Crystal  Symmetry  Method  Remark  Formation energy from the elements [eV/atom]
Ru2AlCu  R-3m, No. 166  HSE  -  -0.02
LaLuCu2O2Se2  P4mm, No. 99  r²SCAN  -  -2.15
Mo2WB6  R-3m, No. 166  rSCAN  -  -0.23
MoPt  P4/nmm, No. 129  HSE  -  -0.24
NaKTa2S4  P-3m1, No. 164  GGA-PBEsol  -  -1.24
In2GaAlP4  Pmm2  PET-MAD-S 1.6 (machine-learned potential)  -  -0.48
CaCu2As2  I4/mmm, No. 139  SCAN  doubtful: it includes the strain energy of another functional's geometry  -0.55
3R β-CuCNS  R3m, No. 160  vdW-DF-cx  -  0.18